DFT results

| formula | system | method | remark | molecular adsorption energy, E(surface + molecule) − E(surface) − E(molecule) [eV] |
|---|---|---|---|---|
| clean Cu(111) | bis(ethylcyclopentadienyl)ruthenium adsorbed on a full inhibitor layer of ethanethiol (bound by EtSH → C2H5S* + ½ H2; 6.1 per nm²), less one molecule per cell,, in-plane cell area 1.48 nm² | rev-vdW-DF2//r2SCAN+rVV10 | not checked against measurements | -0.68 |
| clean W(110) | ethanol adsorbed, in-plane cell area 1.13 nm² | optB88-vdW//r2SCAN+rVV10 | not checked against measurements | -1.00 |
| a-SiO2 (4.1 OH/nm²) | tricarbonyl(trimethylenemethane)ruthenium adsorbed on a full inhibitor layer of pivalic acid (bound by tBuCOOH + OH* → C5H9O2* + H2O; 2.8 per nm²), less one molecule per cell,, in-plane cell area 1.45 nm² | ωB97M-V//r2SCAN+rVV10 | not checked against measurements; one patch of a glass that a learned potential made; the slab has a lower form | -0.76 |
| a-HfO2 (6.7 OH/nm²) | bis(ethylcyclopentadienyl)ruthenium adsorbed on a full inhibitor layer of butanethiol (bound by BuSH + OH* → C4H9S* + H2O; 3.3 per nm²), less one molecule per cell,, in-plane cell area 1.19 nm² | optB88-vdW//r2SCAN+rVV10 | not checked against measurements; one patch of a glass that a learned potential made | -1.34 |
| clean Ru(0001) | HfCl4 adsorbed on a full inhibitor layer of isopropanol (bound by iPrOH → C3H7O* + ½ H2; 3.8 per nm²), in-plane cell area 1.57 nm² | rev-vdW-DF2//r2SCAN+rVV10 | not checked against measurements; it binds more strongly between the inhibitors | -0.34 |
| clean TiN(100) surface | tetrakis(dimethylamido)zirconium adsorbed on a full inhibitor layer of aniline (bound by aniline → C6H6N* + ½ H2; 4.5 per nm²), in-plane cell area 1.78 nm² | optB88-vdW//r2SCAN+rVV10 | not checked against measurements; its electronic state is in doubt | -0.86 |
| a-Al2O3 (7.2 OH/nm²) | MoO2Cl2 adsorbed on a full inhibitor layer of pivalic acid (bound by tBuCOOH + OH* → C5H9O2* + H2O; 3.6 per nm²), less one molecule per cell,, in-plane cell area 1.11 nm² | optB88-vdW//r2SCAN+rVV10 | not checked against measurements; one patch of a glass that a learned potential made; the slab has a lower form | -1.13 |
| NH2/NH-terminated amorphous Si3N4 (4.3 NH2/nm², 4.3 NH/nm²) | Mo(CO)6 adsorbed on a full inhibitor layer of butanal (bound by butanal → C4H8O*; 0.9 per nm²), in-plane cell area 1.16 nm² | r2SCAN+rVV10 | not checked against measurements; one patch of a glass that a learned potential made; the slab has a lower form | -0.59 |
| bare tetragonal W2N(001), of the β-Mo2N type | (dimethylamino)trimethylsilane adsorbed, in-plane cell area 1.46 nm² | r2SCAN+rVV10 | not checked against measurements; the slab has a lower form | -1.76 |
| Mo(110) with a (2×1) overlayer of 0.5 ML O in threefold hollow sites | butanethiol adsorbed, in-plane cell area 1.12 nm² | rev-vdW-DF2//r2SCAN+rVV10 | not checked against measurements | -1.29 |